In3GaSe4 [I-42m, No. 121] by LDA (remark: without LO-TO splitting) -> top optical phonon 255 cm-1
KLaTi2O6 [Amm2, No. 38], ε_[100] = +1%, uniaxial by PBEsol -> longest distance from Ti to its first shell of neighbours 2.025 Å, mean transverse strain -0.291 %
ZrSi7C8 [P3m1, No. 156] by PET-OMat-S (machine-learned potential) -> elastic constant C11 411.3 GPa, elastic constant C12 96.51 GPa, elastic constant C13 54.45 GPa, elastic constant C33 474.6 GPa, elastic constant C44 -148.7 GPa
CoPd [P-6m2, No. 187] by PBEsol -> lattice constant a 2.659 Å, lattice constant c 4.190 Å, density 10.70 g/cm³, mean distance to the nearest neighbour 2.597 Å, shortest distance from Pd to another atom 2.597 Å